Calculated properties

compound & space group & system & theory & remark & E_form [eV] \\
\hline
Ge4SSe2Te & Pm, No. 6 & neutral germanium-on-tellurium antisite defect, 32-atom cell, chemical potentials of the pure elements & r2SCAN+rVV10 & - & 1.65 \\
Ge8S2Se3Te3 & Pm, No. 6 & neutral vacant germanium site (site 5 of 8), 32-atom cell, chemical potentials of the pure elements & DFT-LDA & doubtful: it includes the strain energy of another functional's geometry & 1.13 \\
Mn & Fm-3m, No. 225 & neutral interstitial carbon atom, 27-atom cell, chemical potentials of the pure elements & DFT-LDA & doubtful: it includes the strain energy of another functional's geometry & -1.04 \\
ordered ZnS0.6Te0.4 & C2, No. 5 & neutral vacant tellurium site, 40-atom cell, chemical potentials of the pure elements & r2SCAN meta-GGA & - & 3.22 \\
GeSi5C6 & P3m1, No. 156 & neutral vacant silicon site (site 3 of 5), 48-atom cell, chemical potentials of the pure elements & DFT (PBEsol) & - & 7.29 \\
YAuSn & P63mc & neutral Sn vacancy, 36-atom cell, from the pure elements & DFT (PBEsol) & - & 2.99 \\
ordered W0.75Mo0.25O3 & P4mm, No. 99 & neutral vacant tungsten site (site 2 of 3), 32-atom cell, chemical potentials of the pure elements & DFT (PBEsol) & - & 19.12 \\
NiPS3 & C2/m, No. 12 & neutral vacant sulfur site (site 2 of 2), 30-atom cell, chemical potentials of the pure elements & r2SCAN+rVV10 & doubtful: it includes the strain energy of another functional's geometry & 1.63 \\
IrCu5Al6 & Pmmm, No. 47 & neutral vacant copper site (next to 8 Al, 5 Cu and 1 Ir), 24-atom cell, chemical potentials of the pure elements & r2SCAN meta-GGA & - & 0.19 \\
ordered W0.5Mo0.5N & P3m1, No. 156 & neutral vacant nitrogen site (site 3 of 4), 32-atom cell, chemical potentials of the pure elements & DFT (PBE) & - & 1.09 \\
Si3GeSn2 & P3m1, No. 156 & neutral native silicon interstitial, 24-atom cell, chemical potentials of the pure elements & DFT-LDA & doubtful: it includes the strain energy of another functional's geometry & 2.11 \\
TiSnS3Se & P3m1, No. 156 & neutral vacant sulfur site (site 1 of 3), in-plane strain: +1.6% biaxial, plane: (0001), cell size: 24 atoms, μ_i = μ_i(pure element) & DFT-LDA & doubtful: it includes the strain energy of another functional's geometry & 1.88 \\
Ge2Si & Cm, No. 8 & neutral vacant germanium site (next to 1 Ge and 3 Si), 30-atom cell, Ge-rich growth conditions & DFT (PBE) & - & 3.27 \\
SrMgSe2 & R-3m, No. 166 & neutral vacant magnesium site, -1.5% biaxial strain in the (0001) plane (cubic {111}), 28-atom supercell, referenced to the pure elements & PBE+D3(BJ) & doubtful: it includes the strain energy of another functional's geometry & 5.07 \\
Sn2ZrPtS4Se4 & - & neutral Sn-on-Se antisite (next to 1 Pt and 2 Sn) in a sheet, 36-atom cell, from the pure elements & r2SCAN+rVV10 & doubtful: it includes the strain energy of another functional's geometry & 1.37 \\
InBP2 & P3m1, No. 156 & neutral vacant phosphorus site (4-fold site), 36-atom cell, chemical potentials of the pure elements & r2SCAN+rVV10 & - & -0.13 \\
TaNbAl6 & C2/m & neutral Al vacancy (next to 8 Al, 3 Nb and 1 Ta), 24-atom cell, from the pure elements & DFT (PBE) & doubtful: it includes the strain energy of another functional's geometry & 2.59 \\
RuNiAl2 & Fm-3m, No. 225 & neutral ruthenium-on-nickel antisite defect, 32-atom cell, chemical potentials of the pure elements & DFT (PBE) & doubtful: it includes the strain energy of another functional's geometry & -0.38 \\
BaSrHf2O6 & Cmmm, No. 65 & neutral native strontium interstitial, 30-atom cell, chemical potentials of the pure elements & BLYP & doubtful: it includes the strain energy of another functional's geometry & 7.55 \\
L12 ScPt3 & Pm-3m & neutral N interstitial, 32-atom cell, Pt-rich & DFT (PBE) & - & 2.14 \\
ordered Sc0.8Al0.2N & C2/m, No. 12 & neutral vacant scandium site (site 1 of 2), 30-atom cell, chemical potentials of the pure elements & r2SCAN meta-GGA & - & 9.88 \\
alpha-LiBO2 & - & neutral vacant oxygen site (3-fold site), 32-atom cell, chemical potentials of the pure elements & DFT-LDA & doubtful: it includes the strain energy of another functional's geometry & 6.58 \\
CuPt-ordered InAlP2 & R3m & neutral In vacancy, 28-atom cell, from the pure elements & DFT (PBE) & - & 3.90 \\
Al3As2Sb & I-4m2 & neutral Al interstitial, 30-atom cell, from the pure elements & revPBE+D3(BJ) & doubtful: it includes the strain energy of another functional's geometry & 2.49 \\
W2SSeTe2 & P3m1, No. 156 & neutral tellurium-on-tungsten antisite defect (next to 3 S and 3 Te), 24-atom cell, chemical potentials of the pure elements & PET-MAD-S 1.6 (machine-learned potential) & doubtful: it includes the strain energy of another functional's geometry & 4.27 \\
V6GaGe & Pm-3, No. 200 & neutral vacant germanium site, 32-atom cell, chemical potentials of the pure elements & DFT (PBEsol) & - & 4.68 \\
WN & P3m1, No. 156 & neutral interstitial boron atom, 36-atom supercell at +1% equibiaxial strain parallel to (0001), W-rich growth conditions & rev-vdW-DF2 & doubtful: it includes the strain energy of another functional's geometry & 3.54 \\
Sb2Se2Te & R3m, No. 160 & neutral native antimony interstitial, 35-atom cell, chemical potentials of the pure elements & optB88-vdW & doubtful: it includes the strain energy of another functional's geometry & 3.61 \\
stibiocolumbite (SbNbO4) & - & neutral native niobium interstitial, 48-atom cell, chemical potentials of the pure elements & r2SCAN meta-GGA & - & 1.31 \\
TaVN2 & P3, No. 143 & neutral vacant vanadium site (site 2 of 3), 36-atom cell, chemical potentials of the pure elements & r2SCAN meta-GGA & - & 5.15 \\
LaAlO3 & I4/mcm & neutral Al vacancy, 40-atom cell, from the pure elements & r2SCAN meta-GGA & - & 13.29 \\
wurtzite GaN & P63mc & neutral H interstitial, 36-atom cell, Ga-rich & DFT (PBEsol) & - & 2.78 \\